Computed values

Calculations on ZrHfC₂ (P6̄m2) with MACE-MPA-0 (machine-learned potential) yield a formation energy of -0.6 eV/atom. With DFT-PBEsol, we obtain for NbTaN₂ (P6̄m2) a formation energy of -1.3 eV/atom. Calculations on half-Heusler BiAuCa with DFT-PBEsol yield a formation energy of -0.7 eV/atom. With PBEsol+D3, we obtain for PbCd₂S₃ (I4̄m2) a formation energy of -0.6 eV/atom. Calculations on wurtzite CdSe (P63mc) with revTPSS yield a formation energy of -0.5 eV/atom. Measurements on CdSe (P63mc) find a formation enthalpy of -136.6 kJ/mol (α, 298.15 K, emf). Calculations on Nb2MoRu (P4/mmm) with PET-MAD-S 1.6 (machine-learned potential) yield a formation energy of -0.3 eV/atom. With DFT-PBE, we obtain for In₂AlN₂P (I4̄m2) (remark: doubtful: it includes the strain energy of another functional's geometry) a formation energy of -0.2 eV/atom. Calculations on C49 titanium disilicide with PET-OMAD-S (machine-learned potential) yield a formation energy of -0.7 eV/atom. Measurements on TiSi2 (orthorhombic, Fddd) find a formation enthalpy of -42.9 kcal/mol. Calculations on TaMo3 (Cmmm) with DFT-PBEsol yield a formation energy of -0.1 eV/atom. Calculations on TlBiTe2 (R-3m) with PET-OMat-S (machine-learned potential) yield a formation energy of -0.3 eV/atom. Calculations on K2NiF4-type dipotassium tetrafluorozincate with DFT (LDA) (remark: doubtful: it includes the strain energy of another functional's geometry) yield a formation energy of -2.8 eV/atom. With PET-OMAD-S (machine-learned potential), we obtain for Al₄SbAs₃ (P4̄3m) a formation energy of -0.3 eV/atom. With AM05, we obtain for half-Heusler CoZrSb (F4̄3m) a formation energy of -0.8 eV/atom. With DFT (LDA), we obtain for VNb₂B₆ (R3̄m) a formation energy of -0.8 eV/atom. With DFT (LDA), we obtain for Mg4Ni3AgSb4 (P-43m) a formation energy of -0.4 eV/atom. With vdW-DF2, we obtain for Pt₂AgTi (P6̄m2) (remark: doubtful: it includes the strain energy of another functional's geometry) a formation energy of -0.3 eV/atom. Calculations on CaSr₃ (Pm3̄m) with PET-OMAD-S (machine-learned potential) yield a formation energy of 0.0 eV/atom. Calculations on Na₄I₃Cl (Pm3̄m) with DFT-PBEsol yield a formation energy of -1.5 eV/atom. With DFT-PBE, we obtain for Cu₂Ca (I4/mmm) a formation energy of 0.0 eV/atom. Calculations on Os₂RuTi₃ (P3̄m1) with TPSS yield a formation energy of -0.7 eV/atom. Calculations on copper tantalum sulfide (I4̄2m) with DFT-r2SCAN yield a formation energy of -0.7 eV/atom. Calculations on YP6 (Pm-3m) with DFT-r2SCAN yield a formation energy of 1.0 eV/atom. Calculations on AgCuSn3 (P3m1) with DFT-r2SCAN yield a formation energy of 0.2 eV/atom. Calculations on GaBP₂ (P3m1) with DFT-r2SCAN yield a formation energy of -0.2 eV/atom.